Q: What does r²SCAN+rVV10 give for AbA-BcB-CaC-AbA stacked 4-layer MoSe<sub>2</sub> (sites lettered from the bottom, anions in capitals, doped by two symmetric gates, carriers at 300 K, atoms held fixed) (remark: not checked against measurements)?
A: The share of the carriers on layer 1 from the bottom with 3×10¹³ holes per cm² is 0.14, the share of the carriers on layer 2 from the bottom with 3×10¹³ holes per cm² is 0.27, the share of the carriers on layer 3 from the bottom with 3×10¹³ holes per cm² is 0.35, the share of the carriers on layer 4 from the bottom with 3×10¹³ holes per cm² is 0.24, the share of the carriers on layer 1 from the bottom with 1×10¹³ holes per cm² is 0.06 and the share of the carriers on layer 2 from the bottom with 1×10¹³ holes per cm² is 0.28.

Task: estimate the rev-vdW-DF2 with spin-orbit coupling result for a bilayer of α-In2Se3-type In2S3 (fourfold side up) on α-In2Se3-type In2S3 (fourfold side down) in AbBcA BaCcB stacking (sites lettered from the bottom, anions in capitals, doped by two symmetric gates, carriers at 300 K, atoms held fixed) (remark: not checked against measurements).
Answer: share of the carriers on layer 1 from the bottom with 3×10¹³ holes per cm² 0.51, share of the carriers on layer 2 from the bottom with 3×10¹³ holes per cm² 0.49, share of the carriers on layer 1 from the bottom with 1×10¹³ holes per cm² 0.51, share of the carriers on layer 2 from the bottom with 1×10¹³ holes per cm² 0.49, share of the carriers on layer 1 from the bottom with 0.3×10¹³ holes per cm² 0.51 and share of the carriers on layer 2 from the bottom with 0.3×10¹³ holes per cm² 0.49

Q: What does rev-vdW-DF2 give for an R-type BN homobilayer with Ab Bc stacking (sites lettered from the bottom, anions in capitals, doped by two symmetric gates, carriers at 300 K, atoms held fixed) (remark: not checked against measurements)?
A: The share of the carriers on layer 1 from the bottom with 3×10¹³ holes per cm² is 0.66, the share of the carriers on layer 2 from the bottom with 3×10¹³ holes per cm² is 0.34, the share of the carriers on layer 1 from the bottom with 1×10¹³ holes per cm² is 0.80, the share of the carriers on layer 2 from the bottom with 1×10¹³ holes per cm² is 0.20, the share of the carriers on layer 1 from the bottom with 0.3×10¹³ holes per cm² is 0.87 and the share of the carriers on layer 2 from the bottom with 0.3×10¹³ holes per cm² is 0.13.

Q: What does r²SCAN+rVV10 give for a parallel bilayer of GaSe in AbbA BccB stacking (sites lettered from the bottom, anions in capitals, doped by two symmetric gates, carriers at 300 K, atoms held fixed) (remark: not checked against measurements)?
A: The share of the carriers on layer 1 from the bottom with 3×10¹³ holes per cm² is 0.49, the share of the carriers on layer 2 from the bottom with 3×10¹³ holes per cm² is 0.51, the share of the carriers on layer 1 from the bottom with 1×10¹³ holes per cm² is 0.49, the share of the carriers on layer 2 from the bottom with 1×10¹³ holes per cm² is 0.51, the share of the carriers on layer 1 from the bottom with 0.3×10¹³ holes per cm² is 0.49 and the share of the carriers on layer 2 from the bottom with 0.3×10¹³ holes per cm² is 0.51.

Q: What does r²SCAN+rVV10 give for a 3-layer stack of H-MoTe2 in AbA CaC AbA stacking (sites lettered from the bottom, anions in capitals, doped by two symmetric gates, carriers at 300 K, atoms held fixed) (remark: not checked against measurements)?
A: The share of the carriers on layer 1 from the bottom with 3×10¹³ holes per cm² is 0.40, the share of the carriers on layer 2 from the bottom with 3×10¹³ holes per cm² is 0.21, the share of the carriers on layer 3 from the bottom with 3×10¹³ holes per cm² is 0.40, the share of the carriers on layer 1 from the bottom with 1×10¹³ holes per cm² is 0.36, the share of the carriers on layer 2 from the bottom with 1×10¹³ holes per cm² is 0.28 and the share of the carriers on layer 3 from the bottom with 1×10¹³ holes per cm² is 0.36.

Task: estimate the r²SCAN+rVV10 result for AbA BcB-stacked Janus bilayer WSSe (Se-W-S/S-W-Se) (sites lettered from the bottom, anions in capitals, doped by two symmetric gates, carriers at 300 K, atoms held fixed) (remark: not checked against measurements).
Answer: share of the carriers on layer 1 from the bottom with 3×10¹³ holes per cm² 0.47, share of the carriers on layer 2 from the bottom with 3×10¹³ holes per cm² 0.53, share of the carriers on layer 1 from the bottom with 1×10¹³ holes per cm² 0.47, share of the carriers on layer 2 from the bottom with 1×10¹³ holes per cm² 0.53, share of the carriers on layer 1 from the bottom with 0.3×10¹³ holes per cm² 0.47 and share of the carriers on layer 2 from the bottom with 0.3×10¹³ holes per cm² 0.53

Task: estimate the r²SCAN+rVV10 result for AbA BcB-stacked Janus bilayer MoSSe (S-Mo-Se/Se-Mo-S) (sites lettered from the bottom, anions in capitals, doped by two symmetric gates, carriers at 300 K, atoms held fixed) (remark: not checked against measurements).
Answer: share of the carriers on layer 1 from the bottom with 3×10¹³ holes per cm² 0.47, share of the carriers on layer 2 from the bottom with 3×10¹³ holes per cm² 0.53, share of the carriers on layer 1 from the bottom with 1×10¹³ holes per cm² 0.46, share of the carriers on layer 2 from the bottom with 1×10¹³ holes per cm² 0.54, share of the carriers on layer 1 from the bottom with 0.3×10¹³ holes per cm² 0.45 and share of the carriers on layer 2 from the bottom with 0.3×10¹³ holes per cm² 0.55

Task: estimate the r²SCAN+rVV10 result for AbA-BcB-CaC-AbA stacked 4-layer MoS<sub>2</sub> (sites lettered from the bottom, anions in capitals, doped by two symmetric gates, carriers at 300 K, atoms held fixed) (remark: not checked against measurements).
Answer: share of the carriers on layer 1 from the bottom with 3×10¹³ holes per cm² 0.13, share of the carriers on layer 2 from the bottom with 3×10¹³ holes per cm² 0.28, share of the carriers on layer 3 from the bottom with 3×10¹³ holes per cm² 0.36, share of the carriers on layer 4 from the bottom with 3×10¹³ holes per cm² 0.23, share of the carriers on layer 1 from the bottom with 1×10¹³ holes per cm² 0.07 and share of the carriers on layer 2 from the bottom with 1×10¹³ holes per cm² 0.29

Q: What does rev-vdW-DF2 with spin-orbit coupling give for a 3-layer stack of InSe in AbbA CaaC AbbA stacking (sites lettered from the bottom, anions in capitals, doped by two symmetric gates, carriers at 300 K, atoms held fixed) (remark: not checked against measurements)?
A: The share of the carriers on layer 1 from the bottom with 3×10¹³ holes per cm² is 0.29, the share of the carriers on layer 2 from the bottom with 3×10¹³ holes per cm² is 0.42, the share of the carriers on layer 3 from the bottom with 3×10¹³ holes per cm² is 0.29, the share of the carriers on layer 1 from the bottom with 1×10¹³ holes per cm² is 0.27, the share of the carriers on layer 2 from the bottom with 1×10¹³ holes per cm² is 0.46 and the share of the carriers on layer 3 from the bottom with 1×10¹³ holes per cm² is 0.27.